DFT results

optB88-vdW predicts that ZnHfO3 (No. 161) has an electron band mass of 0.40 m0.

r²SCAN predicts that KAu2P (I-42d) (remark: doubtful) has an electron band mass of 0.18 m0.

LDA gives Li2Lu2Pd2SiGe (No. 160) (1 + 1 superlattice) an electron band mass of 0.37 m0.

r²SCAN gives SrO2 (C2/c) an electron band mass of 1.05 m0.